{"formula": "TiSnO4", "sg": "I-4m2", "xc": "RPA@r²SCAN", "mixing energy relative to TiO2 and SnO2 in the I41/amd structure [meV atom⁻¹]": 38.75}